Relaxed structures from a DFT study of these cases:
- a regular Si-Si bond with added O near the interface of SiO2 on Si(001)
- a regular Si-Si bond near the interface of SiO2 on Si(001)

They can include metastable forms and reference structures, such as a clean host or a free molecule. Learned potentials proposed many of the starting structures, and made any amorphous part.

A periodic cell (H6O87Si166, charge -1, net moment 1 μB), relaxed in r2SCAN:
259
Lattice="12.1738 0 0 0 12.1738 0 -0.3008 0.1299 29.8115" pbc="T T T"
Si 9.33 11.26 0.131
O 3.814 1.413 0.185
O 5.859 6.037 0.21
Si 2.539 8.98 0.432
O 10.365 10.056 0.425
Si 2.264 0.947 0.533
Si 11.82 7.689 0.549
Si 7.085 10.568 0.631
Si 5.292 1.947 0.681
Si 4.368 5.529 0.731
Si 11.869 3.897 0.762
Si 7.3 6.507 0.88
Si 9.523 3.267 0.96
O 9.883 0.249 1.097
Si 2.326 11.005 1.687
Si 6.097 0.094 1.923
Si 3.483 7.351 1.894
Si 7.153 8.591 1.947
Si 10.895 9.4 1.86
Si 1.092 2.421 1.964
Si 12.058 5.884 1.962
Si 4.777 3.702 2.118
Si 8.328 4.873 2.185
Si 9.648 1.374 2.271
Si 0.486 10.406 3.136
Si 4.162 11.567 3.161
Si 1.704 6.644 3.283
Si 5.302 7.996 3.29
Si 9.03 9.066 3.308
Si 2.88 3.107 3.35
Si 10.22 5.545 3.407
Si 7.778 0.67 3.46
Si 11.57 1.772 3.48
Si 6.564 4.217 3.523
Si 3.519 1.199 4.6
Si 1.085 8.554 4.555
Si 10.868 3.673 4.714
Si 2.332 4.91 4.735
Si 5.961 6.163 4.694
Si 4.727 9.802 4.656
Si 8.426 10.93 4.669
Si 12.107 12.083 4.729
Si 9.626 7.336 4.772
Si 7.164 2.421 4.863
Si 1.752 0.581 6.042
Si 11.493 7.968 6.037
Si 2.899 9.147 5.989
Si 6.58 10.347 6.029
Si 5.293 1.794 6.082
Si 9.048 3.058 6.099
Si 0.504 4.293 6.078
Si 4.161 5.517 6.069
Si 7.783 6.72 6.085
Si 10.239 11.539 6.055
Si 9.655 1.212 7.411
Si 1.126 2.436 7.388
Si 4.75 3.663 7.405
Si 8.414 4.888 7.434
Si 12.08 6.131 7.407
Si 3.537 7.347 7.397
Si 7.184 8.544 7.429
Si 10.854 9.746 7.44
Si 2.336 10.947 7.405
Si 5.968 12.159 7.415
Si 7.81 0.621 8.754
Si 11.477 1.84 8.764
Si 2.936 3.059 8.764
Si 6.58 4.258 8.774
Si 10.255 5.508 8.768
Si 1.728 6.717 8.768
Si 5.366 7.92 8.783
Si 9.021 9.13 8.793
Si 0.509 10.377 8.779
Si 4.152 11.544 8.775
Si 3.55 1.227 10.114
Si 7.22 2.444 10.13
Si 10.884 3.68 10.124
Si 2.353 4.887 10.13
Si 1.105 8.536 10.118
Si 4.767 9.741 10.145
Si 8.422 10.981 10.123
Si -0.088 12.212 10.139
Si 5.97 6.079 10.152
Si 9.621 7.291 10.155
Si 1.736 0.643 11.501
Si 5.382 1.827 11.463
Si 9.049 3.089 11.481
Si 0.552 4.261 11.491
Si 4.154 5.479 11.536
Si 7.798 6.663 11.526
Si 11.463 7.911 11.478
Si 2.933 9.119 11.47
Si 6.597 10.375 11.481
Si 10.247 11.606 11.476
Si 9.673 1.282 12.833
Si -0.043 6.09 12.827
Si 7.177 8.531 12.81
Si 10.821 9.749 12.793
Si 2.322 10.946 12.792
Si 5.989 12.205 12.842
Si 1.18 2.468 12.907
Si 4.799 3.622 12.858
Si 8.436 4.852 12.935
Si 3.523 7.329 12.876
Si 8.98 9.177 14.146
Si 0.49 10.309 14.116
Si 7.825 0.727 14.172
Si 11.492 1.88 14.225
Si 10.348 5.502 14.203
Si 5.365 7.959 14.192
Si 4.136 11.535 14.151
Si 3.049 2.992 14.3
Si 6.567 4.21 14.293
Si 1.728 6.68 14.272
Si -0.106 12.139 15.446
Si 5.973 6.144 15.518
Si 9.713 7.384 15.469
Si 8.367 11.051 15.455
Si 3.593 1.088 15.646
Si 10.927 3.697 15.633
Si 2.512 4.875 15.611
Si 1.045 8.53 15.581
Si 4.767 9.767 15.575
Si 7.149 2.373 15.752
Si 7.94 6.56 16.683
Si 10.273 11.422 16.748
Si 1.779 0.09 16.822
Si 2.822 9.343 16.843
Si 6.438 10.914 16.791
Si 8.898 3.527 16.873
Si 0.688 4.307 16.919
Si 11.248 8.452 16.912
Si 5.547 1.034 17.011
Si 4.301 5.558 17.046
O 8.295 5.032 17.165
O 10.726 9.943 17.298
O 2.317 10.809 17.358
O 0.411 5.775 17.579
H 4.792 4.343 17.765
H 10.023 0.131 17.918
O 7.831 7.582 17.956
O 1.283 0.766 18.221
O 1.048 3.357 18.206
O 3.053 8.415 18.194
O 6.892 10.141 18.186
O 9.279 3.052 18.4
O 11.358 7.828 18.423
Si 4.13 7.293 18.68
Si 11.73 6.32 18.831
Si 7.02 8.661 18.833
Si 1.606 2.101 19.05
O 10.395 5.437 18.974
O 5.521 8.078 18.997
Si 4.63 1.36 19.209
O 3.217 2.204 19.252
Si 9.683 4.115 19.56
O 4.349 12.041 19.829
O 5.648 2.148 20.205
O 0.451 6.275 20.159
O 3.698 6.725 20.17
O 7.829 8.821 20.223
O 8.373 4.603 20.34
O 0.812 1.985 20.457
O 10.752 3.399 20.504
H 2.147 11.061 20.64
O 6.053 5.727 20.754
O 8.041 1.502 21.089
H 2.395 8.011 21.071
O 8.725 11.167 21.133
Si 3.49 11.426 21.082
O 10.626 0.871 21.176
Si 11.565 2.204 21.189
Si 4.716 6.372 21.403
Si 6.588 2.061 21.516
Si 7.28 4.944 21.45
Si 8.139 9.712 21.534
Si 0.56 6.925 21.629
Si 9.133 0.456 21.666
O 1.672 8.092 21.702
O 4.23 10.12 21.691
O 11.305 7.562 22.021
O 6.757 3.558 22.114
O 3.405 0.386 22.24
O 5.098 7.719 22.202
O 6.751 9.841 22.345
O 4.056 5.268 22.379
O 9.237 9.045 22.493
O 0.887 5.69 22.622
O 7.849 5.907 22.62
Si 5.26 9.279 22.596
O 5.917 1.112 22.656
O 11.839 2.688 22.709
O 10.034 4.617 23.117
Si 4.397 1.167 23.241
O 3.955 2.716 23.228
Si 10.418 8.216 23.187
O 9.043 0.544 23.285
Si 3.928 4.263 23.643
Si 11.045 3.564 23.812
Si 8.972 5.661 23.757
O 9.733 7.047 24.096
O 11.375 9.127 24.134
Si 1.132 5.347 24.173
O 4.99 9.452 24.192
O 2.503 4.532 24.348
O 11.355 0.307 24.412
Si 9.897 0.987 24.578
O 4.323 0.475 24.712
O 10.125 2.581 24.703
O -0.064 4.386 24.712
O 5.085 4.543 24.747
O 1.769 12.057 24.928
O 1.196 6.726 24.997
O 8.292 5.011 25.061
O 4.847 7.088 25.168
Si 5.472 8.552 25.456
O 7.101 8.567 25.574
Si 0.282 12.214 25.551
Si 11.242 9.427 25.73
Si 3.14 0.139 25.769
O 9.169 0.515 25.919
Si 5.017 5.667 25.916
O 9.639 9.55 25.912
O -0.172 10.787 26.208
O 0.36 1.358 26.529
Si 1.153 7.422 26.454
O 2.303 8.56 26.526
Si 8.157 9.362 26.523
Si 7.866 5.139 26.612
O 11.895 8.19 26.569
O 2.953 1.43 26.737
O 6.399 5.818 26.737
O 3.327 11.04 26.742
O 7.516 10.831 26.764
O 3.772 5.308 26.87
O 4.868 9.032 26.882
Si 8.307 12.186 27.171
O 7.602 3.685 27.257
O 9.048 6.047 27.271
Si 3.37 9.515 27.278
Si 1.589 1.965 27.445
O 1.404 6.236 27.547
O 1.778 3.587 27.576
O 7.272 1.143 27.659
Si 2.493 5.041 27.823
O 8.4 8.567 27.906
Si 7.302 2.585 28.401
Si 9.092 7.197 28.427
O 9.291 11.828 28.398
O 1.276 1.252 28.867
O 3.106 9.409 28.87
O 10.556 7.462 29.061
O 5.886 2.654 29.214
H -0.222 4.229 29.15
H 6.018 10.493 29.183
O 3.063 5.162 29.333
O 8.542 2.745 29.411
O 8.1 6.603 29.517
O 0.771 8.472 29.794

A periodic cell (H6O87Si166), relaxed in r2SCAN:
259
Lattice="12.1738 0 0 0 12.1738 0 -0.3008 0.1299 29.8115" pbc="T T T"
Si 9.38 11.295 0.142
O 3.816 1.423 0.212
Si 7.52 6.277 0.385
Si 2.464 8.959 0.39
O 10.328 10.02 0.434
Si 2.271 0.94 0.54
Si 4.476 5.509 0.61
Si 11.729 7.646 0.595
Si 5.276 1.997 0.708
Si 11.919 3.904 0.731
Si 7.107 10.782 0.696
Si 9.586 3.219 0.899
O 7.474 7.805 0.901
O 10.026 0.223 1.129
Si 2.331 10.996 1.675
Si 3.566 7.357 1.783
Si 10.882 9.413 1.881
Si 6.093 0.224 1.99
Si 1.123 2.442 1.96
Si 8.418 4.885 2.034
Si 12.119 5.869 1.98
Si 4.797 3.771 2.106
Si 7.18 8.894 2.077
Si 9.716 1.377 2.257
Si 0.498 10.428 3.129
Si 1.798 6.657 3.236
Si 4.166 11.597 3.164
Si 2.908 3.154 3.34
Si 5.319 8.061 3.265
Si 6.638 4.301 3.429
Si 10.242 5.581 3.363
Si 9.079 9.18 3.404
Si 7.829 0.744 3.47
Si 11.605 1.824 3.494
Si 1.133 8.569 4.521
Si 3.54 1.242 4.59
Si 6.007 6.216 4.645
Si 10.881 3.728 4.71
Si 2.371 4.948 4.729
Si 4.741 9.845 4.656
Si 8.459 11.029 4.729
Si -0.041 12.118 4.724
Si 7.213 2.522 4.826
Si 9.659 7.367 4.761
Si 1.776 0.624 6.035
Si 5.335 1.854 6.04
Si 4.213 5.555 6.04
Si 11.536 7.987 6.016
Si 2.918 9.185 5.983
Si 6.598 10.398 6.032
Si 9.077 3.113 6.104
Si 0.528 4.344 6.061
Si 7.811 6.764 6.069
Si 10.283 11.605 6.084
Si 5.987 0.044 7.401
Si 9.683 1.27 7.427
Si 1.142 2.481 7.376
Si 4.781 3.703 7.391
Si 8.435 4.938 7.433
Si -0.064 6.167 7.408
Si 3.571 7.378 7.381
Si 7.211 8.584 7.42
Si 10.889 9.774 7.422
Si 2.355 10.986 7.401
Si 7.83 0.662 8.748
Si 2.96 3.1 8.746
Si 11.505 1.89 8.769
Si 6.604 4.295 8.771
Si 10.278 5.551 8.765
Si 1.763 6.749 8.761
Si 5.392 7.96 8.774
Si 9.051 9.165 8.78
Si 0.532 10.411 8.774
Si 4.174 11.59 8.764
Si -0.072 0.073 10.131
Si 3.564 1.266 10.101
Si 7.236 2.48 10.126
Si 10.903 3.722 10.126
Si 2.377 4.918 10.122
Si 5.989 6.115 10.143
Si 1.131 8.569 10.108
Si 4.789 9.782 10.13
Si 8.442 11.016 10.11
Si 9.642 7.329 10.15
Si 1.753 0.675 11.493
Si 5.396 1.861 11.456
Si 9.066 3.122 11.479
Si 0.575 4.298 11.488
Si 4.174 5.512 11.531
Si 7.818 6.697 11.519
Si 11.486 7.945 11.47
Si 2.955 9.152 11.459
Si 6.617 10.409 11.472
Si 10.263 11.642 11.468
Si 6 0.061 12.836
Si 9.682 1.313 12.831
Si -0.027 6.122 12.823
Si 7.192 8.563 12.804
Si 10.836 9.781 12.782
Si 2.338 10.975 12.783
Si 1.193 2.497 12.9
Si 4.812 3.652 12.859
Si 8.448 4.882 12.93
Si 3.537 7.361 12.871
Si 8.995 9.208 14.136
Si 0.504 10.334 14.103
Si 4.148 11.561 14.144
Si 7.833 0.755 14.17
Si 11.504 1.911 14.216
Si 10.362 5.528 14.194
Si 5.381 7.987 14.185
Si 3.058 3.021 14.296
Si 6.582 4.236 14.291
Si 1.742 6.709 14.267
Si -0.097 12.163 15.428
Si 5.981 6.169 15.511
Si 9.722 7.411 15.455
Si 8.375 11.076 15.452
Si 3.599 1.111 15.638
Si 10.937 3.724 15.632
Si 2.512 4.898 15.612
Si 1.052 8.556 15.576
Si 4.779 9.79 15.568
Si 7.156 2.398 15.755
Si 7.95 6.586 16.674
Si 10.287 11.447 16.74
Si 1.78 0.114 16.811
Si 2.832 9.363 16.836
Si 6.449 10.929 16.796
Si 8.909 3.551 16.876
Si 0.69 4.33 16.935
Si 11.252 8.469 16.908
Si 5.548 1.053 17.01
Si 4.306 5.579 17.034
O 8.311 5.059 17.149
O 10.739 9.967 17.278
O 2.329 10.835 17.337
O 0.41 5.795 17.595
H 4.794 4.354 17.739
H 10.043 0.162 17.907
O 7.845 7.612 17.94
O 1.259 0.779 18.203
O 1.044 3.368 18.21
O 3.061 8.433 18.181
O 6.898 10.155 18.189
O 9.289 3.074 18.399
O 11.343 7.843 18.416
Si 4.134 7.306 18.672
Si 11.726 6.343 18.848
Si 7.026 8.672 18.835
O 10.4 5.448 19.002
O 5.528 8.082 18.978
Si 1.586 2.101 19.054
Si 4.612 1.348 19.207
O 3.198 2.19 19.246
Si 9.686 4.122 19.58
O 4.339 12.018 19.801
O 5.624 2.139 20.197
O 0.45 6.324 20.172
O 3.699 6.724 20.15
O 7.822 8.802 20.231
O 8.368 4.599 20.351
O 0.788 1.973 20.456
O 10.746 3.392 20.521
H 2.147 10.995 20.586
O 6.043 5.701 20.764
Si 3.476 11.387 21.049
O 10.594 0.846 21.145
O 8.005 1.453 21.066
H 2.4 7.981 21.125
O 8.724 11.124 21.146
Si 11.538 2.173 21.193
Si 4.699 6.351 21.394
Si 6.564 2.027 21.509
Si 7.267 4.915 21.464
Si 8.127 9.679 21.556
Si 9.11 0.425 21.655
Si 0.552 6.91 21.67
O 4.224 10.097 21.681
O 1.711 8.027 21.797
O 6.749 3.52 22.11
O 11.316 7.582 22.066
O 3.358 0.356 22.193
O 5.082 7.692 22.199
O 4.009 5.246 22.347
O 6.733 9.813 22.354
O 9.206 8.998 22.527
O 5.872 1.079 22.636
O 0.815 5.629 22.625
Si 5.241 9.251 22.598
O 11.794 2.606 22.731
O 7.83 5.859 22.651
O 10.006 4.543 23.138
Si 4.344 1.138 23.201
O 3.904 2.687 23.172
Si 10.394 8.187 23.232
O 9.01 0.533 23.27
Si 3.887 4.23 23.603
Si 11.008 3.485 23.84
Si 8.963 5.605 23.776
O 9.73 6.986 24.113
Si 1.083 5.284 24.173
O 11.3 9.101 24.222
O 4.962 9.409 24.194
O 2.472 4.497 24.327
O 11.268 0.214 24.475
Si 9.823 0.924 24.602
O 4.25 0.446 24.669
O 10.091 2.513 24.748
O -0.089 4.304 24.727
O 5.059 4.495 24.695
O 1.691 12.005 24.931
O 1.125 6.661 25.001
O 8.311 4.962 25.097
O 4.835 7.033 25.162
Si 5.443 8.503 25.455
O 7.069 8.52 25.583
Si 0.22 12.146 25.594
Si 3.082 12.27 25.735
Si 11.197 9.36 25.827
O 9.022 0.433 25.897
Si 4.993 5.599 25.882
O 9.605 9.438 26.083
O -0.214 10.728 26.285
Si 1.127 7.362 26.455
O 2.275 8.504 26.473
O 0.311 1.3 26.561
Si 7.811 4.984 26.622
O 11.875 8.121 26.639
Si 8.102 9.223 26.626
O 2.909 1.378 26.72
O 6.366 5.708 26.724
O 3.3 10.991 26.691
O 3.745 5.233 26.827
O 4.826 8.975 26.881
O 7.499 10.7 26.924
O 7.501 3.499 27.164
Si 3.322 9.473 27.234
Si 8.277 12.088 27.216
Si 1.557 1.916 27.443
O 8.944 5.783 27.473
O 1.751 3.538 27.573
O 1.407 6.19 27.555
O 7.223 1.004 27.764
Si 2.485 4.984 27.803
O 8.232 8.321 27.953
Si 7.278 2.489 28.4
O 9.348 11.831 28.403
Si 8.843 6.96 28.611
O 3.002 9.395 28.82
O 1.275 1.222 28.882
H -0.15 4.267 29.133
O 5.891 2.64 29.241
O 3.087 5.108 29.304
O 10.317 7.307 29.26
H 6.009 10.542 29.307
O 8.557 2.735 29.358
O 5.676 5.957 29.781
O 0.67 8.454 29.806

A periodic cell (H6O87Si166, charge -2), relaxed in r2SCAN:
259
Lattice="12.1738 0 0 0 12.1738 0 -0.3008 0.1299 29.8115" pbc="T T T"
Si 9.317 11.257 0.141
O 3.799 1.415 0.178
O 5.842 6.035 0.208
Si 2.52 8.977 0.441
O 10.351 10.052 0.429
Si 2.252 0.947 0.543
Si 11.807 7.686 0.557
Si 7.073 10.57 0.64
Si 5.276 1.946 0.686
Si 4.355 5.529 0.742
Si 11.856 3.895 0.768
Si 7.283 6.504 0.886
Si 9.51 3.268 0.96
O 9.877 0.253 1.092
Si 2.311 11.005 1.691
Si 6.083 0.096 1.93
Si 3.468 7.351 1.901
Si 7.139 8.589 1.95
Si 10.884 9.396 1.867
Si 1.082 2.422 1.972
Si 12.048 5.882 1.967
Si 4.765 3.702 2.124
Si 8.319 4.873 2.191
Si 9.636 1.377 2.271
Si 0.473 10.405 3.14
Si 4.148 11.566 3.166
Si 1.689 6.644 3.287
Si 5.29 7.994 3.294
Si 9.017 9.065 3.312
Si 2.869 3.104 3.357
Si 10.211 5.542 3.412
Si 7.77 0.671 3.463
Si 11.557 1.774 3.485
Si 6.554 4.218 3.528
Si 3.51 1.198 4.608
Si 1.075 8.554 4.56
Si 10.861 3.673 4.721
Si 2.323 4.91 4.741
Si 5.952 6.165 4.702
Si 4.718 9.801 4.663
Si 8.414 10.929 4.674
Si 12.097 12.084 4.734
Si 9.616 7.336 4.776
Si 7.156 2.421 4.869
Si 1.743 0.581 6.049
Si 11.484 7.967 6.043
Si 2.89 9.145 5.997
Si 6.571 10.345 6.037
Si 5.286 1.791 6.09
Si 9.04 3.058 6.106
Si 0.498 4.292 6.087
Si 4.153 5.515 6.077
Si 7.775 6.718 6.093
Si 10.23 11.537 6.061
Si 9.647 1.21 7.417
Si 1.121 2.435 7.396
Si 4.745 3.663 7.409
Si 8.408 4.888 7.441
Si 12.074 6.132 7.412
Si 3.532 7.347 7.401
Si 7.176 8.543 7.434
Si 10.847 9.744 7.446
Si 2.33 10.947 7.408
Si 5.964 12.158 7.421
Si 7.804 0.618 8.762
Si 11.47 1.839 8.771
Si 2.931 3.057 8.771
Si 6.574 4.256 8.779
Si 10.25 5.505 8.774
Si 1.721 6.717 8.773
Si 5.36 7.917 8.788
Si 9.013 9.127 8.799
Si 0.504 10.376 8.784
Si 4.145 11.544 8.78
Si 3.547 1.226 10.124
Si 7.215 2.443 10.139
Si 10.88 3.68 10.132
Si 2.348 4.887 10.137
Si 1.1 8.536 10.126
Si 8.419 10.979 10.132
Si -0.092 12.21 10.147
Si 5.966 6.077 10.161
Si 9.617 7.288 10.162
Si 4.762 9.739 10.151
Si 1.733 0.642 11.509
Si 5.379 1.825 11.472
Si 9.045 3.086 11.487
Si 0.548 4.258 11.498
Si 4.15 5.477 11.543
Si 7.794 6.659 11.533
Si 11.459 7.907 11.483
Si 2.93 9.117 11.479
Si 6.592 10.373 11.488
Si 10.245 11.602 11.482
Si 9.672 1.28 12.839
Si -0.045 6.089 12.833
Si 7.173 8.527 12.815
Si 10.819 9.746 12.801
Si 2.32 10.945 12.799
Si 5.988 12.203 12.849
Si 1.178 2.466 12.915
Si 4.796 3.621 12.863
Si 8.435 4.85 12.942
Si 3.522 7.325 12.884
Si 0.487 10.306 14.125
Si 7.825 0.723 14.183
Si 11.492 1.874 14.235
Si 10.347 5.5 14.214
Si 5.364 7.956 14.202
Si 8.976 9.173 14.155
Si 4.135 11.533 14.159
Si 3.048 2.987 14.309
Si 6.564 4.207 14.299
Si 1.726 6.676 14.282
Si 5.976 6.14 15.526
Si 9.713 7.383 15.48
Si 8.367 11.047 15.465
Si -0.107 12.134 15.457
Si 10.927 3.693 15.639
Si 2.51 4.872 15.619
Si 1.045 8.528 15.59
Si 4.765 9.765 15.585
Si 3.59 1.087 15.655
Si 7.152 2.37 15.759
Si 7.941 6.554 16.692
Si 1.778 0.084 16.828
Si 6.437 10.911 16.798
Si 10.272 11.418 16.756
Si 8.899 3.526 16.876
Si 0.686 4.3 16.922
Si 11.248 8.454 16.919
Si 2.821 9.343 16.851
Si 5.549 1.03 17.016
Si 4.301 5.555 17.051
O 8.3 5.03 17.189
O 10.727 9.944 17.322
O 2.316 10.807 17.38
O 0.405 5.765 17.591
H 4.794 4.351 17.788
H 10.019 0.127 17.927
O 7.828 7.574 17.971
O 1.279 0.761 18.231
O 1.047 3.357 18.22
O 3.052 8.416 18.207
O 6.889 10.137 18.198
O 9.286 3.049 18.407
O 11.36 7.827 18.433
Si 4.127 7.29 18.682
Si 11.729 6.319 18.838
Si 7.015 8.656 18.839
O 10.392 5.443 19.002
O 5.518 8.072 19.015
Si 1.601 2.096 19.055
Si 4.63 1.36 19.208
O 3.211 2.196 19.27
Si 9.68 4.113 19.566
O 4.358 12.041 19.84
O 5.64 2.151 20.215
O 0.455 6.276 20.166
O 3.691 6.723 20.178
O 7.822 8.816 20.233
O 8.365 4.593 20.348
O 0.804 1.98 20.465
O 10.742 3.396 20.52
H 2.15 11.058 20.637
O 6.046 5.721 20.764
O 8.034 1.5 21.098
H 2.39 8.01 21.075
O 8.715 11.164 21.148
Si 3.492 11.422 21.082
O 10.619 0.867 21.189
Si 11.559 2.2 21.196
Si 4.708 6.367 21.407
Si 6.58 2.059 21.523
Si 7.274 4.939 21.457
Si 8.133 9.707 21.542
Si 0.559 6.921 21.634
Si 9.125 0.454 21.675
O 1.675 8.084 21.718
O 4.229 10.113 21.692
O 11.304 7.557 22.028
O 6.751 3.554 22.126
O 3.4 0.375 22.249
O 5.092 7.711 22.213
O 4.047 5.263 22.383
O 6.748 9.831 22.36
O 9.234 9.041 22.499
O 0.881 5.683 22.628
O 7.846 5.904 22.624
Si 5.253 9.272 22.601
O 5.911 1.109 22.665
O 11.835 2.682 22.718
O 10.029 4.612 23.126
Si 4.39 1.161 23.247
O 3.946 2.71 23.235
Si 10.415 8.212 23.192
O 9.034 0.545 23.295
Si 3.921 4.259 23.647
Si 11.041 3.559 23.82
Si 8.967 5.657 23.764
O 9.731 7.043 24.101
O 11.371 9.125 24.138
Si 1.126 5.344 24.179
O 4.975 9.449 24.196
O 11.346 0.302 24.418
O 2.496 4.526 24.352
Si 9.889 0.983 24.587
O 4.315 0.471 24.719
O 10.121 2.578 24.712
O -0.071 4.384 24.719
O 5.078 4.54 24.75
O 1.76 12.051 24.933
O 1.19 6.724 25
O 8.284 5.008 25.066
O 4.834 7.085 25.169
Si 5.459 8.549 25.459
O 7.089 8.566 25.572
Si 0.275 12.211 25.558
Si 11.232 9.423 25.735
Si 3.131 0.134 25.776
O 9.163 0.512 25.927
Si 5.007 5.665 25.92
O 9.628 9.546 25.907
O -0.181 10.783 26.213
O 0.353 1.356 26.531
Si 1.144 7.42 26.459
O 2.291 8.559 26.527
Si 8.146 9.36 26.523
Si 7.854 5.135 26.617
O 11.884 8.185 26.57
O 2.943 1.426 26.741
O 6.39 5.823 26.735
O 3.319 11.035 26.746
O 7.506 10.83 26.758
O 3.761 5.305 26.87
O 4.856 9.026 26.885
Si 8.297 12.182 27.178
O 7.578 3.68 27.251
O 9.039 6.04 27.275
Si 3.359 9.511 27.287
Si 1.581 1.961 27.455
O 1.395 6.231 27.547
O 1.77 3.584 27.575
O 7.26 1.141 27.657
Si 2.484 5.038 27.83
O 8.39 8.561 27.9
Si 7.284 2.582 28.404
Si 9.078 7.191 28.434
O 9.278 11.818 28.402
O 1.264 1.248 28.871
O 3.091 9.403 28.875
O 10.54 7.458 29.065
O 5.868 2.649 29.211
H -0.234 4.226 29.155
H 6.014 10.502 29.184
O 3.053 5.161 29.336
O 8.528 2.751 29.405
O 8.069 6.601 29.507
O 0.755 8.469 29.785
